## GeC (space group P-6m2), -2% biaxial strain in the (0001) plane
GLLB-SC results
computed band-gap energy: 0.84 eV

## Lu3YO6 (space group P3m1)
LAK results
computed band-gap energy: 4.86 eV